compound & symmetry & method & result \\
\hline
KGdMnSe3 & Cmcm & r²SCAN+rVV10 & distance between the nearest manganese and selenium atoms 2.47 angstrom; distance between the nearest gadolinium and selenium atoms 2.89 angstrom; distance between the nearest potassium and selenium atoms 3.32 angstrom \\
Y$_2$Sc$_2$Si$_2$O & No. 139 & DFT (r2SCAN) & distance between the nearest scandium and oxygen atoms 2.11 angstrom; distance between the nearest yttrium and oxygen atoms 2.69 angstrom; distance between the nearest scandium and silicon atoms 2.90 angstrom \\
Sr2AgSb & Fm-3m & r²SCAN+rVV10 & distance between the nearest strontium and silver atoms 3.41 angstrom; distance between the nearest strontium and antimony atoms 3.41 angstrom \\
VW$_3$Mo$_4$ & No. 47 & DFT (r2SCAN) & distance between the nearest vanadium and molybdenum atoms 2.69 angstrom; distance between the nearest tungsten and molybdenum atoms 2.69 angstrom \\
La$_3$NiIr$_2$Sn$_3$ & No. 189 & DFT (r2SCAN) & distance between the nearest nickel and tin atoms 2.76 angstrom; distance between the nearest iridium and tin atoms 2.92 angstrom; distance between the nearest lanthanum and iridium atoms 3.07 angstrom \\
Ca$_2$Mg$_3$In & No. 166 & DFT (r2SCAN) & nearest-neighbour Mg–Mg distance 3.05 angstrom; distance between the nearest magnesium and indium atoms 3.09 angstrom; distance between the nearest calcium and indium atoms 3.57 angstrom \\
ZrTe$_3$ (zirconium tritelluride) & No. 63 & r²SCAN+rVV10 & nearest-neighbour Te–Te distance 2.82 angstrom; distance between the nearest zirconium and tellurium atoms 2.96 angstrom \\
Mg$_2$Ag$_8$Au & No. 12 & DFT (r2SCAN) & distance between the nearest magnesium and silver atoms 2.85 angstrom; distance between the nearest silver and gold atoms 2.89 angstrom \\
Na$_2$MnHfTe$_4$ & No. 10 & r²SCAN+rVV10 & distance between the nearest hafnium and tellurium atoms 2.89 angstrom; distance between the nearest manganese and tellurium atoms 2.89 angstrom; distance between the nearest sodium and tellurium atoms 3.14 angstrom \\
NiZn$_2$Al & No. 194 & DFT (r2SCAN) & distance between the nearest nickel and aluminum atoms 2.35 angstrom; distance between the nearest nickel and zinc atoms 2.47 angstrom \\
Ru$_3$PtAl$_4$ & No. 47 & DFT (r2SCAN) & distance between the nearest ruthenium and aluminum atoms 2.54 angstrom; distance between the nearest platinum and aluminum atoms 2.59 angstrom \\
LiNpSe$_2$ & No. 166 & DFT (r2SCAN) & distance between the nearest lithium and selenium atoms 2.89 angstrom; distance between the nearest neptunium and selenium atoms 2.94 angstrom \\
TiVZn$_6$ & No. 187 & DFT (r2SCAN) & nearest-neighbour Zn–Zn distance 2.67 angstrom; distance between the nearest titanium and zinc atoms 2.69 angstrom; distance between the nearest vanadium and zinc atoms 2.69 angstrom \\
La3YCu2O8 & P4mm & r²SCAN+U & distance between the nearest copper and oxygen atoms 1.98 angstrom; distance between the nearest yttrium and oxygen atoms 2.27 angstrom; distance between the nearest lanthanum and oxygen atoms 2.36 angstrom \\
BaSr5Zn6 & Cmmm & DFT (r2SCAN) & distance between the nearest strontium and zinc atoms 3.34 angstrom; distance between the nearest barium and zinc atoms 3.43 angstrom \\
Sr2Rh2As & C2/c & DFT (r2SCAN) & distance between the nearest rhodium and arsenic atoms 2.48 angstrom; distance between the nearest strontium and rhodium atoms 3.08 angstrom \\
Mg$_3$Pt$_2$Zn & No. 62 & DFT (r2SCAN) & distance between the nearest platinum and zinc atoms 2.48 angstrom; distance between the nearest magnesium and platinum atoms 2.73 angstrom; distance between the nearest magnesium and zinc atoms 2.74 angstrom \\
RhPt$_3$In$_2$ & No. 26 & DFT (r2SCAN) & distance between the nearest platinum and indium atoms 2.70 angstrom; distance between the nearest rhodium and indium atoms 2.73 angstrom \\
zircon-type holmium orthovanadate & - & DFT (r2SCAN) & distance between the nearest vanadium and oxygen atoms 1.71 angstrom; distance between the nearest holmium and oxygen atoms 2.28 angstrom \\
Ba$_2$SrCaPt & No. 123 & DFT (r2SCAN) & distance between the nearest calcium and platinum atoms 2.91 angstrom; distance between the nearest barium and platinum atoms 3.14 angstrom; distance between the nearest barium and strontium atoms 4.29 angstrom \\
PtAuZn$_4$ & No. 12 & DFT (r2SCAN) & nearest-neighbour Zn–Zn distance 2.64 angstrom; distance between the nearest platinum and zinc atoms 2.67 angstrom; distance between the nearest gold and zinc atoms 2.74 angstrom \\
La$_3$BiS$_6$ & No. 36 & r²SCAN+rVV10 & distance between the nearest bismuth and sulfur atoms 2.60 angstrom; distance between the nearest lanthanum and sulfur atoms 2.83 angstrom \\
B2 uranium antimonide & - & r²SCAN+rVV10 & distance between the nearest uranium and antimony atoms 3.24 angstrom \\
CaYCu$_2$ & No. 123 & DFT (r2SCAN) & distance between the nearest yttrium and copper atoms 2.91 angstrom; distance between the nearest calcium and copper atoms 3.18 angstrom \\